DFT results

Q: What does HSE06 give for CSiTi₂ (Imm2)?
A: The energy of formation is -0.50 eV per atom.

Task: estimate the HSE06 result for K₄P₂PdS₈ (P1̄).
Answer: energy of formation -0.96 eV per atom